First-principles data

beta-Si3N4 (space group P63/m), S on N's site, charge -3, on the N site with 3 Si at 1.73 to 1.74 Å; DFT (r2SCAN); N Bader charge (one atom, 3.4 Å from the defect center): -2.29 e; average Bader charge of 3 N atoms 3.5 Å from the defect center: -2.31 e; Si Bader charge (one atom, 3.9 Å from the defect center): 3.07 e; N Bader charge (one atom, 4.0 Å from the defect center): -2.32 e
(10-10) surface of AlN with one NH2 group bound to each outermost aluminum atom and one hydrogen atom to each outermost nitrogen atom, surface N atom (bonded to 3 H and Al; donating an H bond to F, donating an H bond to N; 0.1 Å above the adsorbate-free surface's top heavy atom) beside the adsorbed product of the step N-H* + WF6 → N-WF5* + HF, coverage 1.08 × 10¹⁴ cm⁻²; r2SCAN on r2SCAN+rVV10 geometries (remark: the product may have lower forms); ground-state q_Bader(N): -1.50 e; Q_Bader of N (final state, incl. core-hole charge): -1.43 e
TiN(111) with a complete O monolayer at the would-be N positions and 1/3 ML of H bound to O, N atom (in H5N2, which has no bond to the surface; bonded to 3 H and N; donating 2 H bonds to O) of reacted N2H4 (turned into H5N2 (with H from the slab, with no bond to the surface)), coverage 1.08 × 10¹⁴ cm⁻²; r2SCAN on r2SCAN+rVV10 geometries (remark: an idealized termination; other products may be lower); ground-state q_Bader(N): -0.89 e
amorphous SiO2 with a surface OH density of 4.1 nm⁻², N atom (in C4H12N2Zr; bonded to 2 C and Zr; one of 2 alike) of the adsorbed product of the step O-H* + O-Zr(NMe2)3* → (O)2Zr(NMe2)2* + HNMe2 (earlier: Zr(NMe2)4 binds at O-H and loses NMe2 as HNMe2), coverage 0.69 × 10¹⁴ cm⁻²; r2SCAN on r2SCAN+rVV10 geometries (remark: one small patch, and a learned potential made the glass; the surface is metastable, as it has a lower form; the product may have lower forms); ground-state q_Bader(N): -1.29 e; Q_Bader of N (final state, incl. core-hole charge): -1.20 e; ΔN_Bader of the adsorbate (core-hole state minus ground state, overestimates charge transfer): 0.15; initial-state N 1s CLS range over like atoms (max − min): 0.23 eV